DFT results

formula	space group	case	functional	calculated band gap [eV]
Ba4As2HBr	R-3m	-1.5% biaxial strain in the (0001) plane	WC	1.14